First-principles data

rhombohedral zinc zirconium nitride (ZnZrN2) in R-3m, no. 166 | HSE06 | atomic volume: 11.3 Å³ per atom
tetragonal Ta4Bi intermetallic in I4/mmm, no. 139 | r2SCAN+rVV10 | atomic volume: 21.0 Å³ per atom
hexagonal YFe3Co2 intermetallic in P6/mmm, no. 191, elements: metals | r²SCAN | formation energy of the most stable exchange antisite pair: -0.03 eV
orthorhombic GaNa3O5Si in Pna2_1, no. 33 | HSE06 | calculated minimum direct band gap: 4.80 eV | calculated Eg^SOC: 4.70 eV
RuAsP3 in P1, interstitial H | the study of a defect (r2SCAN+rVV10, against HSE06's band edges) | E_f(defect) at EF = (EV + EC)/2 for the most favorable chemical potentials: 1.58 eV
orthorhombic ZrWMo intermetallic in Imma, no. 74 | PBEsol | compression modulus: 214 GPa
monoclinic sodium zinc tin oxide (Na2ZnSnO4) in Pc, no. 7 | r²SCAN | formation energy from the elements: -1.73 eV/atom
tetragonal cadmium zinc tin nitride (CdZn2Sn3N6) in I-4, no. 82 | r2SCAN+rVV10 | total magnetic moment per atom: 0.00 μB/atom
CuAlSi2P4 in I-4, (100) surface, slab: large | the study of adsorption in HSE06 (starting from r2SCAN's structures) (remark: at this coverage) | adsorption energy E_ads of H at the HSE06 level: -0.10 eV
cubic cesium gallium arsenide (Cs3Ga13As10) in Pm-3, no. 200 | r2SCAN+rVV10 | formation energy from the elements: -0.40 eV/atom
rhombohedral barium hexafluorostannate in R-3, no. 148 | r²SCAN | vertical energy gap from the conduction band edge to the next band up: 4.61 eV | minimum splitting between the top two valence bands near the VBM: 0.00 eV | hole effective mass in the lightest direction: 13.71 mₑ | largest principal effective mass of holes: 32.73 mₑ | magnitude of the exchange splitting of the valence band edge: 0.00 eV | VB1–VB2 splitting at the VBM: 0.10 eV
Mg3Cr2F12 in P21212 | r²SCAN | compression modulus: 81 GPa
Cu2Zn5BeAl2Se4S6 in C2 | HSE06 | total magnetic moment per atom: 0.00 μB/atom
tetragonal tantalum molybdenum antimonide (Ta3Mo2Sb2) in I4/mmm, no. 139 | r²SCAN | total magnetic moment per atom: 0.00 μB/atom
cubic Cs3Ge8Si15 in Pm-3n, no. 223 | r²SCAN | total magnetic moment per atom: 0.00 μB/atom
orthorhombic copper(I) vanadate in Pnnm, no. 58 | r2SCAN+U | density ρ: 5.59 g cm⁻³ | decomposition energy (negative if stable): 24 meV per atom
orthorhombic AsCsIrPtSi in Imm2, no. 44 | r²SCAN | total magnetic moment per atom: 0.00 μB/atom
monoclinic B2SSe in Cm, no. 8 | HSE06+D3 | atomic volume: 14.6 Å³ per atom
Th2SnO5 in P4/nmm | r²SCAN | total magnetic moment per atom: 0.00 μB/atom
chalcopyrite As2MgSn in I-42d, no. 122 | G0W0 with spin-orbit coupling | calculated electronic band gap: 1.42 eV
Sc2PtGe6 in Cmmm, (041) surface | r²SCAN | surface formation energy: 0.97 J/m^2
monoclinic Sb4Se5Te in C2/m, no. 12, (100) surface | r2SCAN+rVV10 | valence band maximum below the vacuum level: 5.40 eV
tetragonal Ag16Mg8PbSe32Si7 in P-42m, no. 111 | HSEsol | total magnetic moment per atom: 0.00 μB/atom
Ta2W3Ni4 in I4mm | r²SCAN | modulus of elasticity in shear: 109 GPa | elastic modulus (E): 287 GPa
orthorhombic Hf21Se6Te8 in Imm2, no. 44 | r2SCAN+rVV10 | atomic volume: 23.0 Å³ per atom
tetragonal nickel niobate in P4_2/mnm, no. 136 | HSE06 | largest atomic magnetic moment: 1.72 μ_B | magnetisation μ0M: 0.00 T | energy by which FM order is favored over the best competing order: -3.6 meV per magnetic atom
cubic zirconium niobium nitride (ZrNb3N4) in Pm-3m, no. 221 | r²SCAN | formation energy from the elements: -1.31 eV/atom
triclinic K2N2O5 in P-1, no. 2 | r²SCAN | density ρ: 2.06 g cm⁻³ | decomposition energy (negative if stable): 11 meV per atom | cohesive energy: 3.85 eV/atom
monoclinic Ge2SeTe in P2_1/m, no. 11 | optB86b-vdW | atomic volume: 25.1 Å³ per atom
hexagonal hafnium indium boride (HfInB) in P-6m2, no. 187 | r²SCAN | total magnetic moment per atom: 0.00 μB/atom
Cu2NS4 in Pca21, (011) surface | r2SCAN+rVV10 (remark: perhaps lowered by a distortion) | surface formation energy: 0.49 J/m^2
ScHf2Pb2N2 in P-3m1 | r²SCAN | formation energy from the elements: -1.16 eV/atom